DFT results

compound	symmetry	measured	method	result
CuGaI4	I-4	-	HSE06	theoretical minimum direct band gap 3.04 eV
BBe2C2Li	I4/mmm	-	HSE06	theoretical minimum direct band gap 2.54 eV
Cs2F6FeNa	Fm-3m	-	r2SCAN+U	theoretical minimum direct band gap 3.98 eV
AgCsH2	I-42d	-	HSE06	theoretical minimum direct band gap 3.50 eV; D_calc 5.07 g/cc
Cl6Cs2CuMn	C2/m	-	r²SCAN	theoretical minimum direct band gap 0.24 eV
Li5Te2Cl	Imm2	-	HSEsol	theoretical minimum direct band gap 3.38 eV; D_calc 3.01 g/cc
I6K2Te	Fm-3m	-	r²SCAN	theoretical minimum direct band gap 1.84 eV
CrRb2S4	C2/m	-	GGA-PBE	theoretical minimum direct band gap 0.90 eV
(C2H8N)2(Br2)Br2	P-1	-	r2SCAN+D4	theoretical minimum direct band gap 2.42 eV
H2NaO4P	Fdd2	H2NaO4P (P21/c): density 2.36 g/cm³	HSE06	theoretical minimum direct band gap 7.39 eV; D_calc 2.42 g/cc; energy above the lowest-energy combination of other phases 13 meV per atom
Cd(OH)2	Cmc21	-	r2SCAN+rVV10	theoretical minimum direct band gap 2.08 eV
Lu3ScO6	R-3	-	HSE06	theoretical minimum direct band gap 5.92 eV; D_calc 8.22 g/cc; energy above the lowest-energy combination of other phases -5 meV per atom